DFT results

RPBE predicts that the (010) Ge1 Ni4 Y1 surface (Cmmm) has an adsorption energy of whole N2 in RPBE of -0.19 eV.
RPBE predicts that the (010) surface of Th2RhCu2 (Cmcm) has an adsorption energy of whole N2 in RPBE of -0.24 eV.
RPBE gives the (10-12) Co3 Ga1 Hf2 surface (P6_3/mmc) an adsorption energy of whole N2 in RPBE of -0.78 eV.
RPBE predicts that the (001) surface of VMnP (P4/nmm) has an adsorption energy of whole N2 in RPBE of -0.69 eV.
RPBE predicts that the (100) Ca1 Gd1 Tl2 surface (P4/mmm) has an adsorption energy of whole N2 in RPBE of -0.65 eV.
RPBE gives the (010) B6 Fe23 surface (Cmmm) an adsorption energy of whole N2 in RPBE of -0.22 eV.
RPBE gives the (11-21) Co1 P1 W1 surface (P-62m) an adsorption energy of whole N2 in RPBE of -0.70 eV.
RPBE predicts that the (001) Ge2 Li2 Th1 surface (I4/mmm) has an adsorption energy of whole N2 in RPBE of -0.89 eV.
RPBE predicts that the (111) ordered LaGa0.5Al1.5 surface (Fmmm) has an adsorption energy of whole N2 in RPBE of -0.42 eV.
RPBE predicts that the (10-12) Co3 Ga1 Zr2 surface (P6_3/mmc) has an adsorption energy of whole N2 in RPBE of -0.73 eV.
RPBE gives the (101) Co1 Ni2 Sc2 Si1 surface (Amm2) an adsorption energy of whole N2 in RPBE of -0.66 eV.
RPBE predicts that the (010) La1 Ru2 Si1 surface (Cmcm) has an adsorption energy of whole N2 in RPBE of -0.68 eV.
RPBE predicts that the (011) Co2 Mg2 Ni1 Si1 surface (Cmcm) has an adsorption energy of whole N2 in RPBE of -0.50 eV.
RPBE predicts that the (001) Ag1 H3 Zr2 surface (P4/nmm) has an adsorption energy of whole N2 in RPBE of -0.71 eV.
RPBE predicts that the (211) Ni30 Os1 Si9 surface (I4/m) has an adsorption energy of whole N2 in RPBE of -0.54 eV.
RPBE predicts that the (102) Bi1 La4 Se3 surface (Pmmm) has an adsorption energy of whole N2 in RPBE of -0.14 eV.
RPBE predicts that the (100) C3 Hf1 Mo3 surface (Pm-3m) has an adsorption energy of whole N2 in RPBE of -0.23 eV.
RPBE predicts that the (0001) Li6 P1 Zn2 surface (P-3m1) has an adsorption energy of whole N2 in RPBE of -0.32 eV.
RPBE gives the (010) Ge1 Si4 Th2 Y1 surface (Amm2) an adsorption energy of whole N2 in RPBE of -0.27 eV.
RPBE gives the (001) Bi2 O1 Pr4 surface (I4/mmm) an adsorption energy of whole N2 in RPBE of -0.35 eV.
RPBE predicts that the (10-11) WC-type MoP surface has an adsorption energy of whole N2 in RPBE of -0.57 eV.
RPBE gives the (101) Co2 Sc1 Si2 Ti1 surface (P2_1/m) an adsorption energy of whole N2 in RPBE of -0.76 eV.